First-principles data

We ran r²SCAN+rVV10 on BiAgTe2 in #156 and found that its bulk modulus is 49 GPa.